First-principles data

Task: estimate the r²SCAN result for tetragonal Co₄RuSi₅ (#123).
Answer: enthalpy of formation -0.34 eV atom⁻¹

Q: What does r²SCAN give for monoclinic Pb₃SrGe₂Se₈ (#5)?
A: The enthalpy of formation is -0.77 eV atom⁻¹.

Q: What does GGA-PBEsol give for tetragonal GaFe₂Ti₃ (#123)?
A: The enthalpy of formation is -0.45 eV atom⁻¹.

Q: What does r²SCAN give for Al4PAs2Sb (I-4)?
A: The enthalpy of formation is -0.53 eV atom⁻¹.

Task: estimate the GGA-PBEsol result for cubic Ag₁₂PtGa₃ (#229).
Answer: enthalpy of formation -0.02 eV atom⁻¹

Q: What does GGA-PBEsol give for rhombohedral Mg₈N₄HF₃ (#166)?
A: The enthalpy of formation is -1.45 eV atom⁻¹.

Q: What does HSE give for monoclinic Sc₈Te₁₁Se (#5)?
A: The enthalpy of formation is -1.50 eV atom⁻¹.

Task: estimate the PET-OMat-S (machine-learned potential) result for tetragonal Zn₂Pt₄MgGe (#123).
Answer: enthalpy of formation -0.56 eV atom⁻¹

Q: What does HSE give for tetragonal SnIn₄Te₅ (#139) (remark: doubtful: it includes the strain energy of another functional's geometry)?
A: The enthalpy of formation is -0.31 eV atom⁻¹.

Q: What does SevenNet-0 (machine-learned potential) give for monoclinic RhIrY₅O₁₂ (#5)?
A: The enthalpy of formation is -2.65 eV atom⁻¹.

Q: What does r2SCAN+rVV10 give for Sn3WSe8 (P-3m1)?
A: The enthalpy of formation is -0.37 eV atom⁻¹.

Task: estimate the MS0 result for orthorhombic Ga₅Sb₃Se₃ (#25) (remark: doubtful: it includes the strain energy of another functional's geometry).
Answer: enthalpy of formation -0.31 eV atom⁻¹